DFT results

crystal	case	method	remark	expansion across the wall [pm]
(21-30) 180° domain wall in wurtzite InN	array of kinks spaced 2.5 cells apart on an IDB*, wall moves as the kinks move, -4% equibiaxial strain in the (0001) plane	r2SCAN+rVV10	this method missed its lab check; one structure has almost no gap	7
(11-20) 180° domain wall in wurtzite ZnO	armchair polarity-inversion boundary at +3% biaxial strain across the c axis	r2SCAN+rVV10	this method missed its lab check	6
(31-40) 180° domain wall in wurtzite AlN	array of kinks spaced 3.5 cells apart on an IDB*, wall moves as the kinks move, +3% equibiaxial strain in the (0001) plane	r2SCAN+rVV10	this method missed its lab check	4
(11-20) 180° domain wall in wurtzite MgTe	armchair-oriented inversion boundary	r2SCAN+rVV10	this method missed its lab check	9
(31-40) 180° domain wall in wurtzite GaN	array of kinks spaced 3.5 cells apart on an IDB*, wall moves as the kinks move, +5% equibiaxial strain in the (0001) plane	r2SCAN+rVV10	this method missed its lab check	6
the 180° domain wall on (11-20) in wurtzite CuBr	the armchair inversion boundary, at +3% biaxial strain across the polar axis	r2SCAN+rVV10	this method missed its lab check	-4
the 180° domain wall on (21-30) in wurtzite AgI	an IDB* with a kink every 2½ cells, whose step moves those kinks, at +3% biaxial strain across the polar axis	r2SCAN+rVV10	this method missed its lab check	-16
(21-30) 180° domain wall in wurtzite AlP	array of kinks spaced 2.5 cells apart on an IDB*, wall moves as the kinks move, -3% equibiaxial strain in the (0001) plane	r2SCAN+rVV10	this method missed its lab check	7
(11-20) 180° domain wall in wurtzite LiI	armchair-oriented inversion boundary	r2SCAN+rVV10	this method missed its lab check	7
the 180° domain wall on (31-40) in wurtzite ZnSe	an IDB* with a kink every 3½ cells, whose step moves those kinks	r2SCAN+rVV10	this method missed its lab check	9
(10-10) 180° domain wall in wurtzite SiC	IDB* boundary on {10-10}, -2% equibiaxial strain ⊥ c	r2SCAN+rVV10	this method missed its lab check	2
the 180° domain wall on (11-20) in wurtzite BN	the armchair inversion boundary, at -2% biaxial strain across the polar axis	r2SCAN+rVV10	this method missed its lab check	2
(11-20) 180° domain wall in wurtzite BeO	armchair polarity-inversion boundary at -2% biaxial strain across the c axis	r2SCAN+rVV10	this method missed its lab check	2
(10-10) 180° domain wall in wurtzite GaP	IDB* boundary on {10-10}, -3% equibiaxial strain ⊥ c	r2SCAN+rVV10	this method missed its lab check	6
(11-20) 180° domain wall in wurtzite MgS	armchair polarity-inversion boundary at -3% biaxial strain across the c axis	r2SCAN+rVV10	this method missed its lab check	9
(11-20) 180° domain wall in wurtzite MgSe	armchair polarity-inversion boundary at -3% biaxial strain across the c axis	r2SCAN+rVV10	this method missed its lab check	10